Calculated properties

Calculations on Ni₂Cu₇ (No. 189) with PET-OMat-S (machine-learned potential) yield an enthalpy of formation of 0.06 eV atom⁻¹.
With r2SCAN, we obtain for Ni₁₇Si (No. 12) (middle dopant–dopant configuration) (remark: doubtful: it includes the strain energy of another functional's geometry) a defect pairing energy (negative when pairing is favourable) of -0.023 eV.
With PBEsol, we obtain for strontium substituting for calcium (SrCa) in CaYSc₂Se₄ (No. 10) (sublattice concentration 1/4) a substitution energy of 0.19 eV.
With HSEsol, we obtain for a (112̄0)-oriented ordered K₀.₈Na₀.₂At surface (No. 166) (film thickness 7.5 Å) an E_vac − E_CBM of 2.19 eV.
With r2SCAN, we obtain for the (001) surface of NiTi2O5 (Cmcm) (4.9 Å film) a surface energy σ of 1.52 J/m2.
With r2SCAN, we obtain for C substituting for As in Ga3Al3As2Sb4 (Pmm2) (1 in 8) (remark: doubtful) a substitution energy of 2.52 eV.
With PBEsol, we obtain for calcium substituting for strontium (CaSr) (next to 12 Rh and 6 Zn) in Sr₂Rh₅Zn₅ (No. 47) (sublattice concentration 1/4) a substitution energy of -0.07 eV.
Calculations on CrCu₇ (No. 225) with LDA yield a density of states N(E) averaged over approximately EF ± 0.4 eV of 0.417 states/eV per atom, a spin polarization near the Fermi level of 0.93 % and a max. atomic spin moment ms of 3.153 μ_B.
With PBEsol, we obtain for arsenic substituting for phosphorus (AsP) in Nb₅Ni₄P₄ (No. 2) (sublattice concentration 1/8) a density of states N(E) averaged over approximately EF ± 0.4 eV of 0.504 states/eV per atom.
Calculations on BaI₂O₆ (No. 15) with HSE06 yield a shortest interatomic distance of 1.799 angstrom.
With r²SCAN+rVV10, we obtain for a (101̄0)-oriented CsMnBr₃ surface (No. 194) (film thickness 19.6 Å) (remark: not the ground state) an ionization potential of 5.12 eV.
With PBEsol, we obtain for Ca₃WN₃ (No. 176) a bulk modulus K of 71 GPa.
Calculations on AgSn4 (Ccce) with PBEsol yield a density of states N(E) averaged over approximately EF ± 0.4 eV of 0.422 states/eV per atom.
Calculations on TiMnCoSn (No. 216) with HSE06 yield a calculated maximum gap around the Fermi energy of 0.982 eV and a calculated HOMO-LUMO gap of 0.982 eV.
Calculations on tellurium substituting for sulfur (TeS) (site 2 of 2) in ordered HfS₀.₈Se₁.₂ (No. 2) (sublattice concentration 1/8) with r²SCAN+D3(BJ) yield a unit-cell edge length a of 3.714 angstrom, a cell parameter along the b axis of 7.198 angstrom, a length of lattice vector c of 14.27 angstrom, a mean dopant–neighbour distance over the 3 closest atoms of 2.859 angstrom and a per-atom volume change ΔV/V0 of 2.372 %.
With MACE-MPA-0 (machine-learned potential), we obtain for InGaTeS (No. 46) a largest normal-mode wavenumber at the simulation cell's Brillouin-zone center of 316.7 cm-1.